Formula	Space group	System	Functional	Birefringence (λ = 1064 nm)	Minimum phase-matchable second-harmonic wavelength λSH [nm]
HfNa3NbO12Si3	Cc, No. 9	wavelength: 1064	crystal optics for second-harmonic generation (r2SCAN's bands, shifted to HSE06's gap)	0.022	647